Task: estimate the r²SCAN+U result for o-erbium manganite.
Answer: ΔEf -3.08 eV/atom

Q: What does r²SCAN+rVV10 give for K2HgSnS4 (space group C2)?
A: The ΔEf is -0.89 eV/atom.